Calculated properties

adsorbed SiH₃Cl on NiSi(111) (mixed Ni/Si termination, CH₂CHCH₂ precoverage 1.7 nm⁻²), 1.16 nm² surface supercell
functional: RPBE//rev-vdW-DF2
remark: the same calculation in rev-vdW-DF2 missed its lab check on clean surfaces
adsorption energy (negative if bound): 0.23 eV

gallium dangling bond back-bonded to three N atoms with an H atom added, near the interface of Si₃N₄ on the polar faces of Al₀.₂₅Ga₀.₇₅N, 0.6 Å inside Al₀.₂₅Ga₀.₇₅N from interface 1, where its (0001) metal face meets Si₃N₄
functional: HSE06
remark: one site in one model
net spin moment (charge state 0): 0.00 μB

Si-Ge bond breaking by HF₂⁻(aq) in SiGe modeled as a Si(GeH₃)(OH)₂-GeH₃ cluster, 2 extra explicit H2O, [etchant] = 1 M, associative pathway
functional: ωB97M-V/C-PCM//B3LYP-D4
remark: this method missed its lab check
Gibbs energy of the reactant complex relative to the separated reactants (25 °C): 12.2 kJ/mol
Gibbs energy of the first transition state relative to the separated reactants (Si-F forms, 25 °C): 45.5 kJ/mol
Gibbs energy of the first intermediate relative to the separated reactants (adduct, 25 °C): 20.2 kJ/mol
Gibbs energy of the second transition state relative to the separated reactants (Si-Ge breaks, 25 °C): 26.4 kJ/mol
Gibbs energy of the second intermediate relative to the separated reactants (with the bond broken and a new group on the center, 25 °C): 6.6 kJ/mol
Gibbs energy of the third transition state relative to the separated reactants (3 H transfers, 25 °C): 16.0 kJ/mol

corundum (Al₂O₃), defect pair of a hafnium substitutional on aluminum and a zirconium substitutional on aluminum (Hf_Al–Zr_Al), charge +1, spin 1/2, about C3 symmetry, nucleus: O with 3 Al at 1.85 to 2.01 Å and 1 Hf at 2.00 Å, 4.04 Å from the atom with the most spin, mean of 3 alike
functional: HSE06
isotropic ¹⁷O hyperfine coupling a: -0.96 MHz
axial ¹⁷O hyperfine coupling b (A∥ = a + 2b): -1.58 MHz
net spin on the atom (in its Voronoi cell): 0.013 electrons
net p spin on the atom (in its PAW sphere): 0.004 electrons

amorphous SiO₂ with 4.1 OH/nm², band of the antisymmetric C-H stretch of CH3 bonded to C (2 modes per cell) at the reacting site after the step (O)2Hf(NEtMe)2* + H2O → (O)2Hf(NEtMe)(OH)* + HNEtMe (earlier: Hf(NEtMe)4 binds at O-H and loses NEtMe as HNEtMe, then the grafted group loses NEtMe as HNEtMe to another O-H), 1.5 nm² supercell
functional: rev-vdW-DF2
remark: one small patch, and a learned potential made the glass; the product may have lower forms
mean length of the stretching bonds: 1.101 Å

clean (100) surface of copper, band of the symmetric Cu-N stretch of N bonded to two C and two Cu (mixed with the motion of the slab's own bonds; one mode per cell) at the reacting site after the step SiMe3(NMe2) → SiMe3* + NMe2*, 1.0 nm² supercell
functional: rev-vdW-DF2
remark: the product may have lower forms
mean length of the stretching bonds: 2.007 Å

tetragonal CuAl₂ [I4/mcm, #140], randomly distributed substitutional Ir on Cu sites, 2.9 defects per 100 lattice sites, i.e. 9% of the Cu sublattice
functional: r2SCAN on PBEsol geometries
density of states at the Fermi level: 0.32 states/(eV atom)

SiH3 adsorbed on Si-terminated PtSi(011) (axes b < a < c) precovered with 6.3 Cl per nm², 1.58 nm² cell
functional: RPBE//rev-vdW-DF2
remark: the same calculation in rev-vdW-DF2 missed its lab check on clean surfaces; the surface itself rearranges
formation energy (against SiH4(g) and H2(g)): 0.46 eV
change in adsorption energy from the clean surface (positive if weaker): 1.05 eV

hexagonal NbN [P-6m2, #187], interstitial carbon atom (Cᵢ), minimum-energy C_N kick-out configuration, C adjacent to 1 N, N host atoms displaced from lattice sites, C delivered from CH₄ with release of H₂
functional: r²SCAN
remark: not checked against measurements
solution energy (without zero-point energy): 6.54 eV
solution energy (with zero-point energy): 6.01 eV

AlN(10-10) with one OH on each surface Al atom and one H on each surface N atom, Al atom (bonded to 3 C, and to O of the surface) of intact adsorbed AlMe3, 1.08 nm⁻² coverage
functional: r2SCAN ΔSCF on r2SCAN+rVV10 geometries
remark: its lab check passed, but had no case like this; the surface is metastable, as it has a lower form; its calibration, in a metal, may not carry over
core-level Al 2p3/2 binding energy (from the vacuum level of the adsorbate-free surface, calibrated to one measured line): 76.91 eV

a single V adatom on Rh(111)
functional: r2SCAN+rVV10
remark: this method missed its lab check on metal adatoms; the slab's magnetism may be an artefact
adsorption energy from the free atom (negative if bound): -4.942 eV

cubic Si [Fd-3m, #227], interstitial ruthenium atom at a 90° Shockley partial dislocation, Burgers vector 1/6⟨112⟩, line along ⟨110⟩, glide plane (111), core structure: glide set, with the single-period reconstruction, one defect per 15.4 Å of line
functional: r²SCAN
remark: this method missed its lab check
binding energy to the dislocation (positive if they attract, Fermi level 0.08 eV above the valence band): 1.14 eV
binding energy to the dislocation (positive if they attract, Fermi level 0.59 eV above the valence band): 1.14 eV

isolated Rh adatom at a close-packed step edge of Ni(100)
functional: RPBE
remark: the same calculation in r2SCAN+rVV10 missed its lab check on metal adatoms
adsorption energy at the step's foot, from the free atom (negative if bound): -4.617 eV

Ru [P6₃/mmc, #194], periodically ordered alloy containing 1 Si_Ru per 16 Ru lattice sites, neutral Ru₁₅Si supercell, space group P-6m2, uniaxial tension along [0001], all other stress components relaxed
functional: r²SCAN
remark: run without spin, though a magnetic state lies lower at the highest stress
strain energy (at 11.2% tensile strain): 203.5 meV/atom
strain energy (at 12.5% tensile strain): 242.7 meV/atom
strain energy (at 15% tensile strain): 311.8 meV/atom

Cl interstitial near the amorphous SiO₂/amorphous InGaZnO₄ interface, amorphous InGaZnO₄ layer, 0.1 Å away from interface 2, bonded to 1 oxygen when the charge is +1, and to 1 indium and 1 silicon when it is -1
functional: HSE06
remark: one site in one model
net spin moment (charge state 0): 1 μB
length of the Cl atom's shortest bond, to In (charge state 0): 2.714 Å
intrinsic atomic orbital (IAO) charge of the Cl atom (charge state 0): -0.06 e
largest Hirshfeld spin of one atom, on Cl (charge state 0): 0.46 μB

gas-phase oxidative addition MoHCp(CO)2 + CH3OH → MoH2(CH3O)Cp(CO)2
functional: r2SCAN-D4//ωB97X-D3(BJ)
remark: the same calculation in ωB97M-V missed its lab check on transition metals' reaction enthalpies; a species has a lower, rearranged form
reaction enthalpy at 298 K: -59.5 kJ/mol

breaking of the silicon–silicon bond in SiF₃-Si(SiH₃)₂GeH₃ (a molecular model of SiGe) by the OH⁻ ion in water, 3 extra explicit H2O, [etchant] = 1 M, associative pathway
functional: r2SCAN-D4/SMD//B3LYP-D4
remark: this method missed its lab check
Gibbs energy of the first intermediate relative to the separated reactants (adduct, 25 °C): -68.0 kJ/mol
Gibbs energy of the second transition state relative to the separated reactants (Si-O forms, 25 °C): -31.6 kJ/mol
Gibbs energy of the second intermediate relative to the separated reactants (adduct, 25 °C): -37.7 kJ/mol
Gibbs energy of the third transition state relative to the separated reactants (Si-Si breaks, 25 °C): -18.9 kJ/mol
Gibbs energy of the third intermediate relative to the separated reactants (with the bond broken and a new group on the center, 25 °C): -52.5 kJ/mol
Gibbs energy of the fourth transition state relative to the separated reactants (H transfer, 25 °C): -50.9 kJ/mol

the reaction SiHCl3* → SiHCl2* + Cl* on Si-terminated tetragonal MoSi2(112) precovered with 8.1 CO per nm², 1.24 nm² cell
functional: RPBE//rev-vdW-DF2
remark: the layer has a lower arrangement that the search missed; the barrier may be too high, as the path starts above the reactants' lowest state; the surface itself rearranges; counts from the reactant's rearranged layer; the top may be too high, as its layer is in a higher form than the reactant's; may include a further rebuilding of the surface; a lower path, on which other bonds change too, may exist
energy of the transition state relative to the gas-phase reactant: 1.48 eV

baddeleyite-type HfO₂, defect pair of a lanthanum substitutional on hafnium and an interstitial copper atom (La_Hf–Cuᵢ), charge +1, spin 1/2, about C1 symmetry, nucleus: Hf with 7 O at 2.06 to 2.21 Å and 1 Cu at 2.56 Å, 2.56 Å from the atom with the most spin
functional: HSE06
net spin on the atom (in its Voronoi cell): -0.005 electrons
net d spin on the atom (in its PAW sphere): -0.004 electrons

a shorted capacitor of polar (Pca21) ZrO2 (111) between Ru(0001) electrodes, 6 cation planes thick, hcp Ru strained to fit the film, abrupt single-domain model, polarization counted from cubic fluorite, polarized from bottom to top, with one O vacancy just under cation plane 2 from the bottom (by its place in the cubic fluorite), on a site that is fourfold in the bulk, one per 46 Å², neutral cell, planes counted from the interface that the polarization points away from
functional: r2SCAN+rVV10
remark: not checked against measurements; the defect may be spread over several sites
density of states at the Fermi level in cation plane 1: 0.12 per eV per cation
density of states at the Fermi level in cation plane 2: 0.0056 per eV per cation
density of states at the Fermi level in cation plane 3: 0.00024 per eV per cation
density of states at the Fermi level in cation plane 4: 0.00031 per eV per cation
density of states at the Fermi level in cation plane 5: 0.0055 per eV per cation
density of states at the Fermi level in cation plane 6: 0.11 per eV per cation

In-Zn-O in the amorphous phase (In:Zn at. ratio 1:3), O atom (neighbours Zn at 1.96 Å (which has 4 O), In at 2.08 Å (5 O), In at 2.15 Å (6 O), Zn at 2.26 Å (4 O)), pristine structure from quench run 5, 1 eV line broadening, absolute energy scale set by the measured peak of ZnO
functional: LAK with a full core hole on r2SCAN geometries
remark: such values missed their lab check; a learned potential made the glass
onset of the O K-edge absorption (where the cross-section reaches 0.25 Mb): 531.46 eV
centroid of the O K-edge absorption (over 528 to 548 eV): 538.05 eV
peak energy of the O K-edge absorption (1st of 3 peaks): 534.0 eV
peak energy of the O K-edge absorption (2nd of 3 peaks): 537.6 eV
peak energy of the O K-edge absorption (3rd of 3 peaks): 541.1 eV

Ga-Zn-O in the amorphous phase (Ga:Zn at. ratio 2:1), O atom (bonded to 3 Ga; 3.90 Å from the defect) at an O vacancy (charge +2; the missing O was bonded to 3 Ga; nearest metals Ga at 2.7 Å, Ga at 2.7 Å, Ga at 3.3 Å, Zn at 3.3 Å and Ga at 3.3 Å)
functional: LAK on r2SCAN geometries
remark: such values missed their lab check; a learned potential made the glass
quadrupole coupling C_Q of ¹⁷O: 5.47 MHz

a single W adatom at a B step (with a triangular microfacet) of Al(111)
functional: RPBE
remark: the adatom is metastable, as it's lower once it enters or rearranges the surface; the adatom is partly embedded, or the surface buckles under it
energy at the step's foot relative to the terrace: -1.786 eV

wurtzite GaN [P63mc], Ca on Ga's site next to P on N's site, net spin 0 μB at charge +1 and 1 μB at charge 0, in a metastable form at charge +1
functional: DD-r2SCAN
remark: it has rearranged away from the named sites; one vibration describes it poorly; from an extrapolated curve; such barriers missed their lab check, and real ones can be far lower
classical capture barrier from the configuration-coordinate curves (hole capture at charge 0): 0.22 eV

reaction MoO2(acac)2* → MoO2(acac)* + acac* on Mo(321) precovered with 9.0 NH per nm², 1.67 nm² cell, acac: acetylacetonate
functional: optB88-vdW//rev-vdW-DF2
remark: the same calculation in rev-vdW-DF2 missed its lab check on clean surfaces' barriers; the barrier may be far too high, as the path may not begin at the reactant's lowest pose; the surface itself rearranges; the layer rearranges into a higher form than its reference, and a lower one may exist; the search may have missed a lower arrangement of the layer; any barrier to entering the layer is left out; only an estimate, as no saddle converged
energy of the transition state relative to the gas-phase reactant: -2.76 eV

Si–N bond-breaking reaction of Si(NH₂)F₂-NHSiH₃ (a cluster representing silicon nitride) with HF and H₃PO₄ in water, 3 additional explicit water molecules, 1 M preassociated etchant, alternative associative pathway, not the lowest path found
functional: ωB97M-V/C-PCM//B3LYP-D4
remark: this method missed its lab check; ωB97M-V's Si-N barriers are far below those from measured etch rates
Gibbs energy barrier at 25 °C (largest rise from the reactants or any minimum reached first): 88.4 kJ/mol

a-InGaZnO (In:Ga:Zn = 1:4:1), O atom (bonded to 2 Ga and 2 Zn; 2.59 Å from the defect) at an O vacancy holding one H (charge -1; as H on metal; the missing O was bonded to 2 Ga and 1 Zn; nearest metals Ga at 1.5 Å, Ga at 1.5 Å, Zn at 2.1 Å, Zn at 3.5 Å and Zn at 3.6 Å)
functional: HSE06 on r2SCAN geometries
remark: such values missed their lab check; a learned potential made the glass; metals trap two of the electrons, and in HSE06 such forms are almost never as stable as charge +1; the sign means little, as η is near 1
quadrupole coupling C_Q of ¹⁷O: 3.14 MHz

In-Zn-O in the amorphous phase (In:Zn at. ratio 5:1), O atom (bonded to 3 In at 2.07 Å), quenched, defect-free, sample ID 4
functional: r2SCAN with semicore states
remark: such values missed their lab check; a learned potential made the glass
quadrupole coupling C_Q of ¹⁷O: 5.83 MHz

loss of one F atom from adsorbed CH₃F to the Hf/N-terminated HfN(100) surface, leaving CH₃* and F*
functional: optB88-vdW//rev-vdW-DF2
remark: the same calculation in rev-vdW-DF2 missed its lab check; a structure isn't fully relaxed
activation barrier from the adsorbed reactant: 0.28 eV
energy of the transition state relative to the gas-phase reactant: -0.27 eV

β-Si₃N₄(0001) surface with 6.0 NH₂ and 6.0 NH groups per nm², etch step (*N)2TiF2 + HF(g) + H2O(g) → (*N)TiF3 + *NH + H2O(g) (HF breaking the Ti-N back bond, with H2O as the proton's relay; once the site has reacted with 1 HF; Ti in place of the reacting Si atom; the site also has a dative bond to *NH2), surface unit cell of 1.50 nm²
functional: rev-vdW-DF2//r2SCAN+rVV10
remark: not checked against measurements
reaction energy (from the separated reactants to the separated products): -0.77 eV
reaction energy (from the separated reactants to the adsorbed products, before desorption): -1.25 eV

zinc-blende GeSi [F-43m, #216], lithium substitutional on germanium (Li_Ge), Δμi = 0 for all elements, relative to the elemental phases
functional: HSE06
remark: not checked against measurements
formation energy with Fermi level at valence band top (charge +1): 2.93 eV

monoclinic Ga₂O₃, defect pair of a calcium substitutional on gallium and a chlorine substitutional on oxygen (Ca_Ga–Cl_O), charge-state-specific ground-state geometry
functional: HSEsol
remark: the supercell may bias an open shell's anisotropy; not checked against measurements
slope of the formation energy with tensile biaxial strain in the (001) plane (charge +1, Fermi level at the valence band top): -310 meV/%
slope of the formation energy with tensile strain under uniaxial stress along [100] (charge +1, Fermi level at the valence band top): -60 meV/%